pair of neutral N and Sb atoms in vacuum, lowest electronic state found, relative to the separated-atom limit by scalar-relativistic PBE0 (remark: not checked against measurements) -> energy relative to the separated atoms at R = 1.6 Å -1.923 eV, energy relative to the separated atoms at R = 1.8 Å -3.198 eV
atomic F adlayer on Mo(321), in-plane cell area 1.11 nm² by RPBE//rev-vdW-DF2 -> average formation energy per adsorbate with respect to F₂ gas, 17.1 adsorbates/nm² -3.39 eV, average formation energy per adsorbate with respect to F₂ gas, 18.0 adsorbates/nm² -3.31 eV
β-phase Si₃N₄ (0001) surface with areal densities of 6.0 NH₂/nm² and 6.0 NH/nm², band of the N-H stretch of weakly hydrogen-bonded NH bonded to two Si (one mode per cell) at the reacting site before the step N-H* + SiMe3Cl → N-SiMe2Cl* + CH4, in-plane cell area of 1.5 nm² by rev-vdW-DF2 -> mean length of the bonds involved in the stretch 1.032 Å
an O vacancy in amorphous In-Ga-Zn oxide (In:Ga:Zn = 3:1:2), 168-atom sample no. 3 by r²SCAN (remark: a learned potential made the glass; not checked against measurements; the RPA puts such levels lower in energy) -> (+2/0) charge transition level below the conduction band minimum, between the most stable site of each charge state -0.50 eV
aqueous conversion of [In(C2H3N3)(OH)(H2O)4]²⁺ (octahedral, singlet, ligand bound by 1 ring N, protonated at ring N) to [In(C2H3N3)(OH)(H2O)5]²⁺ (pentagonal bipyramidal, singlet, ligand bound by 1 ring N, protonated at ring N), balanced by liquid water; ligand, in any protonation state: 1,2,3-triazole by ωB97M-V/SMD//B3LYP-D4 with 12 explicit outer waters and a learned potential's vibrations (remark: not checked against measurements; unsure by about 10 kJ/mol) -> standard Gibbs free energy change at 25 °C 23.0 kJ mol⁻¹
Al₂O₃ (aluminum(III) oxide) in R3̄c, corundum prototype, [0001] tensile test, uniaxial stress state by HSE06 on r²SCAN geometries (remark: the same calculation in r2SCAN missed its lab check; in r2SCAN an instability sets in before the peak) -> estimated ideal tensile strength σ_ideal at the r2SCAN peak-stress strain 66.3 GPa
gaseous SnCl4(SMe2), name: tetrachloro(dimethyl sulfide)tin by ωB97M-V//ωB97X-D3(BJ) -> energy of the optimised cation (weakly bound fragments) relative to the cation at the neutral geometry -1.31 eV, energy change of the anion on relaxation from the neutral geometry -1.18 eV
parallel-plate capacitor of wurtzite-type Al₀.₆₇Sc₀.₃₃N(0001) with both Mo(110) plates grounded, 8 cation planes thick, ordered alloy with zigzag chains of the rarer cation, bcc Mo strained to fit the film, abrupt single-domain model, with 2/3 N added for each outermost cation at its top interface, polarized away from the top interface by r²SCAN+rVV10 (remark: not checked against measurements; an electrode reconstructed) -> out-of-plane polarization at the film center normalized to the bulk value 98 %
amorphous SiO₂ with 4.1 OH/nm², reaction [C6H4N3]* + HfCp(NMe2)3 → NMe2* + [C6H4N3]Hf(C5H5)(NMe2)2 (HfCp(NMe2)3 = (cyclopentadienyl)tris(dimethylamido)hafnium) at a full inhibitor layer of benzotriazole (bound by benzotriazole + OH* → C6H4N3* + H2O; 2.1 per nm²), 1.45 nm² surface unit cell, gas-phase pressure of 10 Pa by transition-state theory on HSE06-D3(BJ)//r²SCAN+rVV10 (remark: not checked against measurements; an unconfirmed saddle; one patch of a glass that a learned potential made; the separated products may be too high; the slab has a lower form; with estimated vibrations) -> log10 of the net turnover frequency in s⁻¹ at 150 °C, neglecting competing reactions -9.3, log10 of the net turnover frequency in s⁻¹ at 250 °C, neglecting competing reactions -8.5, log10 of the net turnover frequency in s⁻¹ at 350 °C, neglecting competing reactions -7.9
aminated m-HfO₂(001) (3.8 bridging NH₂/nm², 3.8 bridging OH/nm²), etch step *Hf + *NH2 + HBr(g) → *Hf-Br + NH3(g) (HBr turning NH2 into NH3), surface area of 1.06 nm² per cell by HSE06-D3(BJ)//r²SCAN+rVV10 (remark: not checked against measurements; the surface is metastable, as it has a lower form) -> ΔE (separated reactants → separated products) -0.40 eV, ΔE_rxn (separated reactants → separated products, most favourable site found) -0.65 eV, ΔE_rxn (separated reactants → adsorbed products, before desorption) -1.58 eV
aqueous InF₂(H₂O)-OIn(OH)₂(H₂O) + HF + H₃O⁺ reaction (In–O cleavage, In₂O₃ cluster model), microsolvated by 3 additional H2O, c(preassociated etchant) = 1 mol/L, entering ligand first adds to the metal center by LC-ωPBE-D3(BJ)/SMD//B3LYP-D4 (remark: this method missed its lab check; includes the metal's uptake of water; the metal may hold too few waters; forms with a further bridge, which can be much lower, were left out) -> ΔGRC relative to isolated reactants (T = 25 °C) -127.7 kJ mol⁻¹, ΔG‡(TS1) vs. separated reactants (In–F formation, 25 °C) -99.7 kJ mol⁻¹, Gibbs free energy change from the separated reactants to the bond-intact intermediate bearing a new non-water ligand on the metal center at 25 °C -143.0 kJ mol⁻¹, free energy of the product complex with respect to the isolated reactants at 25 °C -83.2 kJ mol⁻¹
Si(111) with one F on each top Si atom, etch step (*Si)3SiF + HF(g) → (*Si)2SiF2 + *SiH (HF breaking the Si-Si back bond), surface area of 1.15 nm² per cell by ωB97M-V//r²SCAN+rVV10 with a CCSD(T) cluster correction (remark: not checked against measurements) -> energy of adsorption before the reaction step (negative if bound) -0.10 eV, energy change from the separated reactants to the product -0.46 eV
aqueous-phase silicon–nitrogen bond cleavage by HF with participation of H₃O⁺ in hydrogen-rich nitride or polysilazane modeled as the SiH(NH₂)₂–NHSiH₃ cluster, 3 further explicit waters, etchant at 1 mol/L, its parts already together, a second alternative to the lowest path found, associative path by LC-ωPBE-D3(BJ)/SMD//B3LYP-D4 (remark: this method missed its lab check; ωB97M-V's Si-N barriers are far below those from measured etch rates) -> ΔG‡(25 °C, largest rise from reactants or any earlier minimum) 31.5 kJ mol⁻¹
polar o-ZrO₂ co-doped on the cation sublattice with Lu (6.25%) and Ta (6.25%), zero pressure, one Zr₂₈Lu₂Ta₂O₆₄ SQS by r²SCAN+rVV10 (remark: not checked against measurements) -> a-axis lattice constant 5.268 Å, unit-cell parameter b 5.060 Å, cell parameter c 5.083 Å
amorphous GaZnO_x (Ga/Zn = 1/5), Zn atom (bonded to 4 O at 1.90 to 2.30 Å), defect-free quenched configuration #1 by r²SCAN with semicore states (remark: such values missed their lab check; a learned potential made the glass) -> QCC C_Q for Zn-67 32.9 MHz
O-precovered Ru(0001) (11.8 O per nm²) with adsorbed CH₂C(C)C(C)CH₂, in-plane cell area 1.02 nm² by rev-vdW-DF2 -> smallest bond length between C of the adsorbate and Ru of the surface 2.00 Å, longest carbon-carbon bond length in the adsorbate 1.51 Å